Calculated properties

With r2SCAN, we obtain for Pt6Si5 [P21/m] a percentage of the positive CTE contribution offset by negative-Grüneisen modes at room temperature (r2SCAN) of 2 % and a mean linear thermal expansion coefficient at room temperature within the full quasi-harmonic approximation (r2SCAN) of 9.4 ppm/K.

Calculations on monoclinic Nd4Zn12PbSnGe4 [Pm, no. 6] with r2SCAN yield a percentage of the positive CTE contribution offset by negative-Grüneisen modes at room temperature (r2SCAN) of 0.00 %, a mean linear thermal expansion coefficient at room temperature within the full quasi-harmonic approximation (r2SCAN) of 23.0 ppm/K and a Young's modulus times the square of the r2SCAN mean linear thermal expansion coefficient at room temperature of 42.0 J/(m³ K²).